First-principles data

* V_O near the a-ZrO2/a-SiO2 interface, 1.4 Å into the amorphous SiO2 from interface 2, at a site bonded to 2 Si + 1 Zr: TASK (remark: one site in one model; not converged with the cell's size; the same calculation in HSE06 missed its lab check) effective U for charge state 0 1.79 eV
* hafnium zirconium oxide HfZrO4 (Pc, no. 7), F replacing O neighboring Y replacing Hf, polar orthorhombic phase, Hf and Zr in alternate (001) planes, charge -1, spin 1/2, on the O site with 1 Hf and 2 Zr at a mean 2.11 Å, about C1 symmetry, nucleus: Zr with 6 O at 2.11 to 2.39 Å and 1 F at 2.18 Å, with the most spin: HSE06 (remark: hardly checked against measurements for such a metal; this charge is never the stable one; the orbital term is left out, and may be large; the isotropic part lacks core polarization) ⁹¹Zr dipolar hyperfine term T (A∥ = a_iso + 2T) -13.3 MHz